DFT results

We ran r2SCAN on a Zn atom (bonded to 5 O; 2.42 Å from the defect) at an O vacancy (charge +2; the missing O was bonded to 1 In, 1 Ga and 2 Zn; nearest metals Zn at 2.2 Å, Zn at 2.4 Å, Ga at 2.5 Å, In at 2.6 Å and Ga at 3.5 Å) in amorphous InGaZnO4 (a-InGaZnO4) (remark: not checked against measurements; a learned potential made the glass; without the cell's charged background, about 0.2 eV higher per unit of positive charge; with the core hole its sign may differ) and found that its Zn 1s BE shift (initial state only) vs. mean Zn BE of the defect-free film is 0.34 eV and its initial-state Zn 1s core-level binding energy shift relative to the same atom in the defect-free structure is 0.26 eV.
We ran LDA on the Ca5Hf4O13 member of the Ruddlesden-Popper homologous series (stress-free, space group Cmc21, the ideal Ruddlesden-Popper cell's axes a ≤ b, single domain at 0 K and fixed strain) (remark: not checked against measurements) and found that its total (electronic + ionic) dielectric constant along a is 22.6, its b-axis static k value is 22.6 and its static dielectric tensor component εcc is 24.8.
We ran rev-vdW-DF2 on CH3CH(CH3)OH(ads) on Ir(111) precovered with cyclopentadienyl (Cp) groups at 1.9 per nm² (1.61 nm² cell) (remark: the layer has a lower arrangement that the search missed) and found that its total net Bader charge summed over the adsorbate atoms is 0.03 e, its adsorbate-induced work function change is -0.24 eV and its harmonic ν_max of the adsorbate is 3418 cm^-1.
When an ordered monolayer of the thiol C4H10S (R-SH → RS* + ½ H2, R = butyl) on unmodified TiC (100) surface is calculated with r2SCAN+rVV10 on rev-vdW-DF2 geometries (remark: not checked against measurements; a small difference, which magnifies errors), the ΔE_rxn per additional molecule for a coverage change from 3.57 to 4.29 nm⁻² (exothermic if negative) is 0.3 eV and the ΔE_rxn per additional molecule for a coverage change from 4.29 to 5.36 nm⁻² (exothermic if negative) is -0.9 eV.